Simulation summary

| Crystal | Space group | System | Functional | Remark | Result |
|---|---|---|---|---|---|
| bare Ir(111) surface | - | ordered monolayer of the alcohol C12H26O (R-OH → RO* + ½ H2, R = dodecyl), 2-molecule cell, 4.49 molecules/nm² | rev-vdW-DF2 | - | number of gauche defects in the tails 0 per cell; average number of molecule–surface bonds 1.5 per molecule; mean bonding distance between oxygen in the molecule and iridium in the surface 2.11 Å |
| hcp Ru symmetric tilt grain boundary with boundary plane (20-21) and tilt axis [1-210] | - | extension normal to the interface at 0 K, in-plane cell vectors frozen, 44-site bicrystal, minimum width 2.7 Å, interfaces 13 Å apart, 450 eV kinetic energy cutoff, strain relative to the solute-free bicrystal length, tensile stress positive | GGA-PBEsol | - | normal stress at 13.5% strain 39.0 GPa; normal stress at 15% strain 38.7 GPa |
| thermal ABC-type ALD of TiN (A = TiF₄, B = NH₃, C = H₂) on N/Ti-terminated TiN(100) | - | doses: 10 Pa for 2 s then 100 Pa for 10 s then 100 Pa for 10 s, with 5 s purges | a mean-field microkinetic model on r2SCAN+rVV10//rev-vdW-DF2 (worse than guessing on published processes) | this model missed its lab check; the model lacks some of a nitride's states, so a lack of growth may be false; no growth of TiN; that may be false, as this functional puts deposition too far uphill | net growth per cycle of nitrogen at a deposition temperature of 400 °C 0.00 atoms/nm²; net growth per cycle of titanium at a deposition temperature of 400 °C 0.00 atoms/nm² |
| monoclinic HfO2 | P21/c | Sc on Hf's site next to interstitial H, charge +1, spin 1/2, about C1 symmetry, nucleus: Sc with 7 O at 2.10 to 2.27 Å and 1 H at 2.27 Å, part of the defect, 2.27 Å from the atom with the most spin | r2SCAN on HSE06 geometries | transition-metal guests' couplings missed their lab check | scandium-45 isotropic hyperfine constant -11.1 MHz; b(⁴⁵Sc) (where A_∥ = a + 2b) -0.19 MHz |
| Si diffusion along the Σ9 (114)[1-10] symmetric tilt grain boundary in bcc Mo | - | - | RPBE | the same calculation in r2SCAN missed its lab check | substitutional silicon energy relative to the most stable silicon state there 0.00 eV; ΔE(Si_Mo–V_Mo) vs. the lowest-energy Si configuration there 1.46 eV; ΔE_int for Si (interstitial or interstitialcy, relative to the most stable Si state there) 0.83 eV |
| ordered In₀.₂₅Al₀.₇₅P | P-43m, no. 215 | Ir_Al center, alloy with ordered site occupancies | DD-RSH-CAM | a charge may not be stable | lowest stable defect charge state -2 e |
| gaseous GaH(NH2)2 | - | name: diamidohydridogallium | G0W0@ωB97X-D3(BJ)//ωB97X-D3(BJ) | - | IE of occupied level 1, numbered from the top with degenerate levels merged 9.3 eV |
| zirconium mononitride | Fm-3m, no. 225 | substitutional Ni on the Zr site at the coherent (111) twin boundary with the mirror plane on the cation layer | PBEsol on r2SCAN geometries | not checked against measurements; the reference site may not be converged; a lower structure may be missing | segregation energy at the site closest to the fault plane (negative = bound) 0.294 eV; E_seg at the most stable site near the fault, negative for binding 0.125 eV |
| aqueous-phase Ti–O bond scission in the TiO₂ cluster model Ti(OH)₃-OTi(OH)₃ by HO₂⁻ without O–O cleavage in the anion | - | 3 additional explicit waters, etchant concentration 1 mol/L, via initial coordination of the entering group to the metal | ωB97M-V/C-PCM//B3LYP-D4 | this method missed its lab check; includes the metal's uptake of water; the metal may hold too few waters; forms with a further bridge, which can be much lower, were left out | ΔG_TS4 relative to the sum of the isolated reactants (Ti-O scission, T = 25 °C) -51.9 kJ mol⁻¹ |
| aqueous-phase attack of the OH⁻ ion that cleaves the Si–N bond of Si(OH)₃-NHSiH₃ (a cluster representing silicon nitride) | - | etchant at 1 mol/L, no additional explicit waters, associative path | ωB97M-V/C-PCM//B3LYP-D4 | this method missed its lab check; the change with temperature is unreliable; with so few waters the barrier may be far off; ωB97M-V's Si-N barriers are far below those from measured etch rates | decadic logarithm of the Eyring–Polanyi rate per bond in s⁻¹ at 80 °C with etchant at 1 mol dm⁻³ 3.9 |
| germanium | - | Pt_Ge center, at the measured lattice, charge -1, spin 1/2, about Cs symmetry, nucleus: Ge with 1 Pt at 2.37 Å and 3 Ge at 2.40 to 2.49 Å, 2.37 Å from the atom with the most spin | PBEsol on HSE06 geometries | not a gapped ground state in this method; sensitive to the k-mesh; rough, as it's sensitive to the k-mesh; the isotropic part lacks core polarization | a_iso(⁷³Ge) -1.65 MHz; ⁷³Ge axial hyperfine parameter b (defined by A∥ = a + 2b) 0.06 MHz |
| SiO₂ layer on Si₀.₇₅Ge₀.₂₅(001) strained to match silicon in-plane | - | Si dangling bond (backed by two Si and one Ge, a model of the Pb1 centre) with added NH2 near the interface, 1.0 Å from interface 1 on the Si₀.₇₅Ge₀.₂₅ side | HSE06 hybrid DFT | one site in one model; the site was built around H, so may be tight; a lower structure may be missing; the passivant also bonds to other atoms; its depth differs with its charge; not checked against measurements | passivation energy with atoms taken from or released to N₂ and H₂ molecules, E_F at mid-gap of Si₀.₇₅Ge₀.₂₅ (negative exothermic) -2.18 eV; passivation energy ΔE_pass with NH₃ as precursor and 1/2 H₂ as by-product (negative = exothermic), E_F at midgap of Si₀.₇₅Ge₀.₂₅ -1.07 eV |
| the aqueous oxidation of the Si-C bond of Si(OSiH3)2(OH)-CH3 (a cluster model of a low-k organosilicate) by HO2⁻ | - | 3 further explicit waters, etchant at 1 mol/L, multistep oxidation | ωB97M-V/SMD//B3LYP-D4 | this method missed its lab check; probably too high, as this functional overestimates saddles with a long O-O bond | largest free energy barrier at 25 °C measured from the reactants or any preceding minimum 131.2 kJ mol⁻¹; decadic logarithm of the Eyring–Polanyi rate per bond in s⁻¹ at 25 °C with etchant at 1 mol dm⁻³ -10.2; log k_2 (Eyring, per bond, k_2 in M⁻¹ s⁻¹, 25 °C, infinite dilution) -9.0 |
| a-SiC:H (42 at.% H, Si₄₀C₄₄H₆₀) | - | reaction Si-C + HBr → Si-Br + H-C of one molecule with one Si-C bond, one scissile bond of 1.9 Å picked for a low-energy TS, attacked Si centre bearing 4 C, departing C bearing 4 Si at 84°, 104° and 136° to the scissile bond | r2SCAN on r2SCAN+rVV10 geometries | not checked against measurements; the glass is a bond-switching model; the molecule is no longer intact at the start | insertion energy of the intact molecule from the gas phase to a site beside the bond in the empty glass 0.35 eV |
| monoclinic HfO₂(010) with platinum(111) top and bottom electrodes | - | O atom (bonded to 1 Si at 1.75 Å and 3 Hf at 2.17 to 2.35 Å; bonded to the added Si; 4.1 Å into the monoclinic HfO2(010) from the electrode's outer plane) at Si on Hf's site (3.2 Å into the monoclinic HfO2(010) from the electrode's outer plane) in a stack | PBEsol ΔSCF on r2SCAN geometries | atoms' shifts narrowly missed their lab check; one small model of the interface; atoms move off their sites; the shift's zero is unsure by a few tenths of an eV | binding-energy shift of the O 1s photoelectron line from its mean position in defect-free m-HfO₂(010) at 3–5.5 Å from the metal 1.06 eV; initial-state contribution to the O 1s core-level shift relative to the average line 3 to 5.5 Å from the metal in defect-free monoclinic HfO₂(010) 0.75 eV; final-state contribution to the O 1s core-level shift relative to the average line 3 to 5.5 Å from the metal in defect-free monoclinic HfO₂(010) 0.31 eV |
| cubic Y2O3 | Ia-3 | N on O's site next to a vacancy of Y, charge +4, C1 symmetry, atom: the defect's N, with 3 O and 2 Y as neighbours | r2SCAN meta-GGA | - | Einstein frequency along the stiffest axis (all other atoms fixed) 1234 cm^-1; middle principal Einstein frequency of the atom with the rest of the lattice held fixed 1163 cm^-1; single-atom vibrational frequency in the softest direction with all other atoms frozen 680 cm^-1 |
| gallium(III) nitride | - | (In_Ga–Gaᵢ) defect complex, charge +3, atom: Ga with 4 N at 1.93 to 2.31 Å and 6 Ga at 2.38 to 2.63 Å, part of the defect | PBEsol ΔSCF on r2SCAN geometries | such values missed their lab check, which had only other elements | Ga 2p XPS chemical shift relative to the defect-free host 2.57 eV |
| elementary step Si₂H₆* ⟶ SiH₃SiH₂* + H* on a Rh(211) surface precovered with hexafluoroacetylacetonate at 1.7 nm⁻² | - | 1.78 nm² cell, hfac: hexafluoroacetylacetonate | r2SCAN+rVV10//rev-vdW-DF2 | the same calculation in rev-vdW-DF2 missed its lab check on clean surfaces' barriers; an adsorbed state may be short-lived; only a state on top of the layer, and a chemisorbed one may have been missed; it may split as it lands; the layer has a lower arrangement that the search missed; the search may have missed a lower arrangement of the layer; the saddle is mainly another motion than the bond's breaking; the slab's lower magnetic state isn't used | E_TS − E_IS, with the adsorbed reactant as initial state 0.00 eV |
| amorphous form of Ga₂O₃ | - | O atom (bonded to 3 Ga; 2.73 Å from the defect) at an O vacancy (charge +2; the missing O was bonded to 3 Ga; nearest metals Ga at 2.2 Å, Ga at 2.5 Å, Ga at 2.5 Å, Ga at 3.0 Å and Ga at 3.6 Å) | r2SCAN meta-GGA | such values missed their lab check; a learned potential made the glass | C_Q (e²qQ/h) of ¹⁷O 6.20 MHz; asymmetry parameter of the nuclear quadrupole interaction 0.31 |
| reaction in which aqueous F⁻ cleaves the Si-H bond of SiH(OH)₂-H | - | 1 M etchant, 3 more waters treated explicitly, associative channel | PBE0-D3(BJ)/SMD//B3LYP-D4 | this method missed its lab check; the change with temperature is unreliable | decadic logarithm of the Eyring–Polanyi rate per bond in s⁻¹ at 80 °C with etchant at 1 mol dm⁻³ 1.0 |
| niobium metal | Im-3m, no. 229 | vacancy-mediated migration of antimony, substitutional on the Nb site, paired with V_Nb | optB86b-vdW on r2SCAN geometries | not checked against measurements | migration energy for three-dimensional diffusion 0.82 eV; highest transition-state energy among the impurity hops, referenced to the ground-state impurity–vacancy complex 0.63 eV; binding energy of the solute–vacancy pair (positive values mean binding) 0.45 eV |
| aluminum nitride | - | (Ge_Al–Li_Al) defect complex, charge 0, spin 1/2, about Cs symmetry, nucleus: N with 3 Al at 1.89 Å and 1 Li at 2.33 Å, with the most spin | PBEsol on HSE06 geometries | - | ¹⁴N Fermi contact hyperfine constant 13.6 MHz; dipolar hyperfine coupling T of ¹⁴N (A∥ = A_iso + 2T) 25.6 MHz; ¹⁴N nuclear quadrupole coupling constant 3.89 MHz; atomic spin population (Voronoi partitioning) 0.551 electrons |
| scission of the Ge-H bond of GeH₃-H by HF with H₃O⁺ in water | - | with 3 extra waters treated explicitly, 1 mol L⁻¹ preassembled etchant, direct pathway involving no adduct | ωB97M-V/SMD//B3LYP-D4 | this method missed its lab check | relative electronic energy of the pre-reactive complex (separated reactants set to zero) -14.4 kJ mol⁻¹; electronic energy of the transition state relative to the separated reactants, Ge-F forms, Ge-H breaks and 3 H transfers 91.3 kJ mol⁻¹; product complex (PC) electronic energy relative to infinitely separated reactants -21.9 kJ mol⁻¹ |
| SiCl(CH₃)₃ + CH₃CH₂OH → Si(CH₃)₃(OCH₂CH₃) + HCl (gas-phase protonolysis) | - | - | transition-state theory with Eckart tunneling on PW6B95-D3(BJ)//ωB97X-D3(BJ) | the same calculation in ωB97M-V missed its lab check on rates | base-10 logarithm of the limiting high-pressure rate constant k_∞ in cm³ molecule⁻¹ s⁻¹ at 100 °C -28.2; base-10 logarithm of the limiting high-pressure rate constant k_∞ in cm³ molecule⁻¹ s⁻¹ at 200 °C -25.5; base-10 logarithm of the limiting high-pressure rate constant k_∞ in cm³ molecule⁻¹ s⁻¹ at 300 °C -23.7; base-10 logarithm of the limiting high-pressure rate constant k_∞ in cm³ molecule⁻¹ s⁻¹ at 400 °C -22.4 |